DFT results

r2SCAN+U gives rhombohedral AlVO3 (space group R3c) an average volume per atom of 9.3 Å^3/atom.
Boltzmann equation in PET-MAD, on a structure that the potential relaxed and DFT didn't predicts that orthorhombic Al2SiO5 (space group Pnnm) (temperature: 300) has a Tr(κL)/3 at room temperature (BTE, ML interatomic potential) of 10.54 W/m·K, a highest principal lattice thermal conductivity at room temperature from the Peierls–Boltzmann equation with a machine-learned force field of 13.07 W/m·K, a lattice thermal conductivity along the least conductive direction at room temperature (BTE, machine-learned potential) of 7.42 W/m·K, a κL,max/κL,min at room temperature (MLIP, BTE) of 1.76, a mean lattice contribution to the thermal conductivity at room temperature with all elements monoisotopic (Boltzmann equation, machine-learnt potential) of 10.56 W/m·K and a MLIP-predicted mean relative line width of the phonon modes at room temperature from the Peierls-Boltzmann equation of 1.78 %. As measured, it has a thermal conductivity of 11 W/(m K) (andalusite, 273 K).